First-principles data

We ran r2SCAN+D3(BJ) on a two-dimensional crystal of SnSb3Te6 (space group Cm, No. 8) (2 layers) and found that its average nearest-neighbor distance ⟨d_NN⟩ is 3.005 Å, its vertical height h between the lowest and highest atoms is 17.69 Å and its average spacing between neighboring layers is 10.30 Å. We ran DFT-r2SCAN on the (100) surface of Hf2PtSi2 (space group P4/mbm) (9.5 Å film) and found that its average nearest-neighbor distance ⟨d_NN⟩ is 2.539 Å, its film thickness (nucleus to nucleus) is 8.384 Å and its min. internuclear distance is 2.350 Å. We ran DFT-r2SCAN on the (11-20) facet of AuV4SiC2 (space group P-6m2, No. 187) (7.3 Å film) and found that its average nearest-neighbor distance ⟨d_NN⟩ is 2.116 Å, its film thickness (nucleus to nucleus) is 6.108 Å and its min. internuclear distance is 1.882 Å. When the (100) facet of MoW6 (space group Fmmm, No. 69) (7.9 Å film) is calculated with DFT-r2SCAN, the average nearest-neighbor distance ⟨d_NN⟩ is 2.558 Å, the film thickness (nucleus to nucleus) is 6.139 Å and the min. internuclear distance is 2.483 Å. We ran DFT-PBEsol on the (010) facet of HgMgS2 (space group Cm, No. 8) (5.7 Å film) and found that its average nearest-neighbor distance ⟨d_NN⟩ is 2.400 Å, its film thickness (nucleus to nucleus) is 4.231 Å and its min. internuclear distance is 2.317 Å. When a two-dimensional crystal of zirconium(IV) selenide (ZrSe2) (space group P-6m2, No. 187) (1 layer) is calculated with HSE06+D3, the average nearest-neighbor distance ⟨d_NN⟩ is 2.704 Å, the vertical height h between the lowest and highest atoms is 3.337 Å and the cell length a is 3.686 Å. When the (10-10) facet of NiHfGe (space group P63mc, No. 186) (3.5 Å film) is calculated with DFT-r2SCAN, the average nearest-neighbor distance ⟨d_NN⟩ is 2.449 Å, the film thickness (nucleus to nucleus) is 2.295 Å and the min. internuclear distance is 2.357 Å. We ran DFT-r2SCAN on the (11-20) facet of aluminium diboride (AlB2) (space group P6/mmm, No. 191) (6.0 Å film) and found that its average nearest-neighbor distance ⟨d_NN⟩ is 1.900 Å, its film thickness (nucleus to nucleus) is 4.875 Å and its min. internuclear distance is 1.657 Å.